Computed values

Calculations on Cu2SiSSe2 (Cmc21) with DFT-r2SCAN yield a lattice constant a of 11.43 Å, a lattice constant b of 6.578 Å and a lattice constant c of 6.223 Å.
Calculations on the CaO8Ti2W (100) surface (C2/m) (7.0 Å thick) with DFT-r2SCAN yield an ionization potential of 7.51 eV.
Calculations on the B2Hf2Mn (101) surface (P4/mbm) (8.7 Å thick) with DFT-PBEsol yield a surface energy of 3.44 J/m².
Calculations on As6Be4NSbSi4 (P1) with DFT-PBEsol yield a reflectance at 589 nm of 37.08 %, a refractive index at 589 nm of 4.081, an extinction coefficient at 589 nm of 0.358, a refractive index at 193 nm of 1.441 and an extinction coefficient at 193 nm of 2.732.